Calculated properties

Formula	System	Method	Remark	Smallest of the three pseudocubic lattice parameters [Å]	Intermediate axis length of the pseudocubic unit cell [Å]	Longest pseudocubic lattice parameter [Å]
Mg-doped, O-deficient tetragonal Hf₀.₅Zr₀.₅O₂ (P42/nmc) with Mg on 6.25% of cation sites and compensating vacancies on 3.12% of O sites	clamped to the polar phase's (111) plane at 0% biaxial strain, in its own lowest orientation, one quasi-random Hf15Zr15Mg2O62 cell	DFT-r2SCAN	not checked against measurements; the tetragonal cell is distorted, and is tetragonal only on average	5.075	5.098	5.157
P21/c ZrO₂ with 3.12% of the cations replaced by Ca and 3.12% by Mo	stress-free, one quasi-random Zr30CaMoO64 cell	DFT-PBEsol	not checked against measurements	5.130	5.214	5.291
non-polar orthorhombic (Pbcn) HfO2 with uncompensated vacancies on 3.12% of the O sites	stress-free, Hf32O62 cell	DFT-r2SCAN	not checked against measurements	4.914	5.206	5.710
Hf₀.₅Zr₀.₅O₂ in the tetragonal P42/nmc phase with 12.5% aluminum and 12.5% tantalum substitution on the cation sublattice	stress-free, one quasi-random Hf12Zr12Al4Ta4O64 cell	DFT (LDA)	not checked against measurements; the tetragonal cell is distorted, and is tetragonal only on average	4.970	4.995	5.153
antipolar orthorhombic (Pbca) Hf0.5Zr0.5O2 with Ca on 3.12% of the cation sites and compensating vacancies on 1.56% of the O sites	clamped to the polar phase's (111) plane at +1% biaxial strain, in its own lowest orientation, one quasi-random Zr16Hf15CaO63 cell	DFT-PBEsol	not checked against measurements	5.046	5.097	5.267
orthorhombic antipolar Hf₀.₂₅Zr₀.₇₅O₂ (space group No. 61, Pbca) containing germanium on 6.25% of its cation sites	stress-free, one quasi-random Zr23Hf7Ge2O64 cell	DFT-PBEsol	not checked against measurements	5.009	5.052	5.212
Ce-substituted Hf₀.₅Zr₀.₅O₂ (monoclinic, P21/c) with a Ce cation fraction of 6.25%	clamped to the polar phase's (001) plane at 0% biaxial strain, in its own lowest orientation, one quasi-random Hf15Zr15Ce2O64 cell	DFT-r2SCAN	not checked against measurements	5.078	5.286	5.317
Y/Ge co-doped Hf₀.₅Zr₀.₅O₂ (12.5/6.25 cat.%, antipolar o-phase, Pbca) with 3.12% of its O sites vacant for charge balance	stress-free, one quasi-random Hf13Zr13Y4Ge2O62 cell	DFT-PBEsol	not checked against measurements	5.039	5.101	5.232